Computed values

orthorhombic Zr3HfSe8 (No. 38) was studied in GGA-PBE, where its computed VBM–CBM gap equals 0.34 eV. monoclinic SnSiO3 (No. 8) was studied in LAK (remark: doubtful: so small a gap may close between the k-points), where its computed VBM–CBM gap equals 0.07 eV. Within GW (G0W0 from LDA), wurtzite cadmium sulfide is found to have a computed VBM–CBM gap of 2.03 eV. Experiment gives it a band gap of 2.4 eV (bulk). Within r²SCAN+rVV10, monoclinic Bi2Sb2Se3Te3 (No. 6) (-1.5% biaxial strain in the (001) plane, other dimensions held) is found to have a computed VBM–CBM gap of 0.27 eV. Within HSE06@PBE, trigonal Sn2SSe3 (No. 156) (-1% biaxial strain in the (0001) plane) is found to have a computed VBM–CBM gap of 1.12 eV. Within GGA-PBE, trigonal ZrSiC2 (No. 156) (on the lattice of TiSiC2) is found to have a computed VBM–CBM gap of 0.95 eV. Within HSE06@PBE, monoclinic GeSi9 (No. 8) (at 6 GPa) is found to have a computed VBM–CBM gap of 1.01 eV. Within GGA-PBE, trigonal Al2GaAsSb2 (No. 156) (+1% biaxial strain in the (11-20) plane) is found to have a computed VBM–CBM gap of 0.00 eV.